Computed values

Si2H6 on fluorinated wurtzite ZnO(10-10) with 11.9 F/nm², coverage 0.75 per nm², reacted: split into SiH3 (on F) and SiH3 (on O), 1 Si-Si bond opened
functional: r²SCAN+rVV10
remark: not checked against measurements; electrons probably enter the slab's conduction band, so it's sensitive to the cell and method; the surface is metastable, as it has a lower form; other products may be lower
energy change on reactive adsorption of the gas-phase molecule (negative if exothermic): -1.22 eV

SiH3(NiPr2) adsorbed on the bare (110) facet of W, coverage 0.88 per nm², reacted: split into SiC6H16N (on W) and H (on W), 1 C-H bond opened
functional: vdW-DF2
remark: the same calculation in r2SCAN+rVV10 missed its lab check; other products may be lower
energy change on reactive adsorption of the gas-phase molecule (negative if exothermic): -1.79 eV

GaCl3 adsorbed on the bare (111) facet of Ir, coverage 0.98 per nm², reacted: split into GaCl2 (on Ir) and Cl (on Ir), 1 Ga-Cl bond opened
functional: rev-vdW-DF2
remark: the same calculation in r2SCAN+rVV10 missed its lab check; counts from the monomer, though the vapour can be largely dimers; other products may be lower
energy change on reactive adsorption of the gas-phase molecule (negative if exothermic): -2.38 eV

BuSH adsorbed on bare Ru(0001), coverage 0.99 per nm², reacted: split into C4H9S (on Ru) and H (on Ru), 1 S-H bond opened
functional: vdW-DF2
remark: the same calculation in r2SCAN+rVV10 missed its lab check; other products may be lower
energy change on reactive adsorption of the gas-phase molecule (negative if exothermic): -2.14 eV

MeCHO adsorbed on β-Si3N4(0001) with 6.0 NH2 and 6.0 NH per nm², coverage 0.67 per nm², reacted: C2H6NO (with NH2 from the surface, on Si)
functional: HSE06-D3//r²SCAN+rVV10
remark: not checked against measurements; other products may be lower
energy change on reactive adsorption of the gas-phase molecule (negative if exothermic): -1.18 eV

Si(nPr)Cl3 adsorbed on bare Cu2O(111), coverage 0.81 per nm², reacted: split into SiC3H7Cl2 (on Cu and O) and Cl (on Cu), 1 Si-Cl bond opened
functional: rev-vdW-DF2//r²SCAN+rVV10
remark: not checked against measurements; other products may be lower
energy change on reactive adsorption of the gas-phase molecule (negative if exothermic): -2.13 eV

MoO2Cl2 on Si(100)-(2×1) with each dimer atom capped by a single Cl, coverage 0.85 per nm², reacted: MoO2Cl3 (with Cl from the surface, on Si)
functional: HSE06-D3//r²SCAN+rVV10
remark: not checked against measurements; other products may be lower
energy change on reactive adsorption of the gas-phase molecule (negative if exothermic): -0.56 eV

N2O adsorbed on a bare Si0.5Ge0.5(100) slab, p(2×2), dimers buckled, coverage 0.82 per nm², reacted: split into N2 (unbound) and O (on Si), 1 N-O bond opened
functional: r²SCAN+rVV10
remark: this method missed its lab check; one random arrangement of the alloy; other products may be lower
energy change on reactive adsorption of the gas-phase molecule (negative if exothermic): -4.37 eV

InMe3 adsorbed on bare rutile TiO2(110), coverage 0.87 per nm², reacted: split into InC2H6 (on O) and CH3 (on O), 1 In-C bond opened
functional: RPBE-D3//r²SCAN+rVV10
remark: not checked against measurements; electrons probably enter the slab's conduction band, so it's sensitive to the cell and method; depends on the slab's thickness; other products may be lower
energy change on reactive adsorption of the gas-phase molecule (negative if exothermic): -1.34 eV

GaCl3 on the bare RuAl(110) surface, coverage 1.00 per nm², reacted: split into GaCl (on Ru) and 2 × Cl (on Al and Ru), 2 Ga-Cl bonds opened
functional: r²SCAN+rVV10
remark: this method missed its lab check; counts from the monomer, though the vapour can be largely dimers
energy change on reactive adsorption of the gas-phase molecule (negative if exothermic): -3.94 eV

O3 adsorbed on bare CoSi2(111), ending in a Si-Co-Si trilayer, coverage 0.91 per nm², reacted: split into 2 × O (on Si) and O (on Co and Si), 2 O-O bonds opened
functional: rev-vdW-DF2
remark: not checked against measurements; other products may be lower
energy change on reactive adsorption of the gas-phase molecule (negative if exothermic): -10.96 eV

Hf(OEt)4 adsorbed on α-cristobalite SiO2(101) with 4.9 single silanols per nm², coverage 0.61 per nm², reacted: HfC8H21O4 (with H from the surface, on O)
functional: ωB97M-V//r²SCAN+rVV10
remark: the same calculation in r2SCAN+rVV10 missed its lab check; counts from the monomer, though the vapour can be largely dimers; other products may be lower
energy change on reactive adsorption of the gas-phase molecule (negative if exothermic): -2.30 eV

MoO2Cl2 on the bare GaN(10-10) surface, coverage 1.01 per nm², reacted: split into MoO2Cl (on Ga and N) and Cl (on Ga), 1 Mo-Cl bond opened
functional: rev-vdW-DF2//r²SCAN+rVV10
remark: not checked against measurements; other products may be lower
energy change on reactive adsorption of the gas-phase molecule (negative if exothermic): -3.12 eV

XeF2/freestanding 1L-MoS2 with V_S in the top S plane at a concentration of 1 per 16 sites of that plane, coverage 0.72 per nm², reacted: split into Xe (unbound), F (on S) and F (on Mo), 2 Xe-F bonds opened
functional: HSE06-D3//r²SCAN+rVV10
remark: not checked against measurements; other products may be lower
energy change on reactive adsorption of the gas-phase molecule (negative if exothermic): -3.36 eV

SiH3 on clean α-Al2O3(0001), coverage 0.73 per nm², reacted: split into SiH2 (on O) and H (on Al), 1 Si-H bond opened
functional: rev-vdW-DF2//r²SCAN+rVV10
remark: not checked against measurements; other products may be lower
energy change on reactive adsorption of the gas-phase molecule (negative if exothermic): -1.56 eV

ZnEt2 adsorbed on hydroxylated bixbyite In2O3(111), with 3.4 bridging OH per nm², coverage 0.56 per nm², reacted: split into ZnC2H5 (on O) and C2H5 (on O), 1 Zn-C bond opened
functional: r²SCAN+rVV10
remark: not checked against measurements; electrons probably enter the slab's conduction band, so it's sensitive to the cell and method; other products may be lower
energy change on reactive adsorption of the gas-phase molecule (negative if exothermic): -1.71 eV